First-principles data

Crystal; Case; Functional; Remark; Result
decomposition of adsorbed Mo(CO)4 to adsorbed Mo(CO)3 and adsorbed CO on the Mo(110) surface; -; rev-vdW-DF2; this method missed its lab check; forward barrier E_a,fwd, referenced to the adsorbed reactant 0.21 eV
decomposition of surface-bound C2H4 to surface-bound CH2CH and hydrogen adatom on Co(0001); -; optB88-vdW//rev-vdW-DF2; the same calculation in rev-vdW-DF2 missed its lab check; "forward barrier E_a,fwd, referenced to the adsorbed reactant 0.61 eV; E_TS relative to the gas-phase reactant -0.44 eV"
reaction Ni(iPr-amd)2* → Ni(CH3CH(CH2)NC(CH3)NCH(CH3)CH3)(iPr-amd)* + H* on Al/Ni-terminated NiAl(110); iPr-amd: N,N'-diisopropylacetamidinate; r2SCAN+rVV10//rev-vdW-DF2; the same calculation in rev-vdW-DF2 missed its lab check; "forward barrier E_a,fwd, referenced to the adsorbed reactant 0.77 eV; E_TS relative to the gas-phase reactant -1.46 eV"
surface decomposition of CH3C(C)CH3* to CH3C(C)CH2* + H* on the Si termination of TaSi2(10-12); -; r2SCAN+rVV10//rev-vdW-DF2; the same calculation in rev-vdW-DF2 missed its lab check; forward barrier E_a,fwd, referenced to the adsorbed reactant 0.78 eV